First-principles data

Within r2SCAN+rVV10, Br₈MgPbSn₂ in P2/m is found to have a computed least direct gap with spin-orbit coupling of 2.28 eV.